a-Al2O3-coated a-InGa3Zn2O8, O vacancy (charge 0; 1.2 Å into the amorphous Al2O3 from the interface; nearest its centre are Al at 1.4 Å, Al at 1.5 Å and O at 2.2 Å) in a stack
functional: PBEsol on HSE06 geometries
remark: atoms' shifts narrowly missed their lab check; one small model of the interface; includes a wider rearrangement of the stack; atoms move off their sites
change in initial-state Al 2p binding energy caused by the defect at one atom 3.3 Å from its centre: 0.53 eV
change in initial-state Ga 2p binding energy caused by the defect at one atom 3.5 Å from its centre: -0.09 eV
change in initial-state Zn 2p binding energy caused by the defect at one atom 3.6 Å from its centre: -0.08 eV
change in initial-state Al 2p binding energy caused by the defect at one atom 3.6 Å from its centre: 0.52 eV

gas-phase ion-pair formation e⁻ + ZrCl2(NMe2)2 → ZrCl2(NMe2)⁻ + NMe2⁺ (rearranged) + e⁻
functional: B2GP-PLYP-D3(BJ)//ωB97X-D3(BJ)
remark: not checked against measurements
minimum energy thermochemically required for the reaction at 0 K: 8.86 eV